DFT results

B dopant at an Si lattice site, 1/2⟨110⟩{001} Lomer edge dislocation, in Si [Fd3̄m, cubic] (Burgers vector 1/2⟨110⟩, line along ⟨110⟩, glide plane (001), core structure: 5/7 ring, one defect per 15.4 Å of line) was studied in r2SCAN (remark: the crystal between the cell's cores is strongly sheared), where its distance from B to its nearest atom (in the bulk, charge -1) equals 2.08 Å and its Löwdin charge of B (in the bulk, charge -1) equals -0.76 e.